DFT results

Task: estimate the r2SCAN result for Au2BaGeS4 [I222, #23].
Answer: formation energy per atom -0.87 eV per atom

Task: estimate the r²SCAN+rVV10 result for MoWV2Bi2O14 [P-1, #2].
Answer: formation energy per atom -2.12 eV per atom

Q: What does r2SCAN give for Hf9N10H2 [P-1, #2]?
A: The formation energy per atom is -1.62 eV per atom.

Task: estimate the r2SCAN result for Ba2GeN2 [P42/mbc, #135].
Answer: formation energy per atom -0.70 eV per atom

Q: What does PBEsol give for VCuRb2Te2Se2 [C2/c, #15]?
A: The formation energy per atom is -0.72 eV per atom.

Task: estimate the r2SCAN result for Ta3GaAg4O12 [P21/m, #11].
Answer: formation energy per atom -1.90 eV per atom

Q: What does r²SCAN+rVV10 give for ordered Mg0.8Cd0.2S [I-4, #82]?
A: The formation energy per atom is -1.48 eV per atom.

Q: What does r²SCAN+rVV10 give for Er3O3SeCl [R-3m, #166]?
A: The formation energy per atom is -3.53 eV per atom.

Q: What does r2SCAN give for GaNbSi [Fdd2, #43]?
A: The formation energy per atom is -0.39 eV per atom.

Task: estimate the r²SCAN+rVV10 result for MgSn(BO3)2 [R-3].
Answer: formation energy per atom -2.57 eV per atom

Task: estimate the r2SCAN result for TaKSiO5 [P-1, #2] (no spin).
Answer: formation energy per atom -2.94 eV per atom

Q: What does PBEsol give for Sc24KB12Sb6N15 [P-31m, #162]?
A: The formation energy per atom is -1.44 eV per atom.

Task: estimate the r²SCAN+rVV10 result for VGaI2Br [Pnma, #62].
Answer: formation energy per atom -0.73 eV per atom

Q: What does r2SCAN give for chi-phase Re24Ti5 (no spin)?
A: The formation energy per atom is -0.26 eV per atom.

Task: estimate the r2SCAN result for MoTmO4Br [C2/m, #12].
Answer: formation energy per atom -2.65 eV per atom

Task: estimate the r²SCAN+U result for TiSnO3 [I4/m].
Answer: formation energy per atom -2.51 eV per atom

Q: What does r²SCAN+rVV10 give for In3Cd2Cu2LiSe8 [Pmm2, #25]?
A: The formation energy per atom is -0.68 eV per atom.

Q: What does r2SCAN give for MgAg2SiS4 [I-42m, #121]?
A: The formation energy per atom is -0.76 eV per atom.

Q: What does HSE06 give for NbTiGdO6 [P21/c, #14]?
A: The formation energy per atom is -3.22 eV per atom.

Task: estimate the r2SCAN result for Zn2CuNi [P4/mmm, #123].
Answer: formation energy per atom -0.17 eV per atom

Q: What does r²SCAN+rVV10 give for MgCa3Se4 [Cmmm, #65]?
A: The formation energy per atom is -2.09 eV per atom.

Task: estimate the r²SCAN+rVV10 result for W4Ba5O15 [P-3m1, #164].
Answer: formation energy per atom -2.86 eV per atom

Task: estimate the HSE06+D3 result for Hg3(BF4)2F4 [P63].
Answer: formation energy per atom -2.20 eV per atom

Task: estimate the PBEsol result for NbB2 [P-3m1, #164].
Answer: formation energy per atom -0.52 eV per atom
In experiments on NbB2 (P6/mmm), the formation enthalpy is -60 kcal/mol (298 K).

Q: What does PBEsol give for Zr2N [I41/amd]?
A: The formation energy per atom is -1.38 eV per atom.

Task: estimate the r2SCAN result for ZrAlF7 [P21/c, #14].
Answer: formation energy per atom -3.96 eV per atom

Task: estimate the r2SCAN result for SnAcGe [Cmmm, #65].
Answer: formation energy per atom -0.66 eV per atom

Task: estimate the HSE06+D3 result for ordered Ge0.0625Si0.9375C [Pm, #6].
Answer: formation energy per atom -0.31 eV per atom

Task: estimate the HSE06 result for CuZn14Hf13O42 [P1].
Answer: formation energy per atom -2.55 eV per atom

Q: What does r2SCAN give for Ir4TaGe [Cmmm, #65]?
A: The formation energy per atom is -0.48 eV per atom.

Task: estimate the r²SCAN+rVV10 result for W2BaO7 [P-3, #147].
Answer: formation energy per atom -2.62 eV per atom

Q: What does PBE0 give for Al3O4F [Cmcm, #63]?
A: The formation energy per atom is -3.16 eV per atom.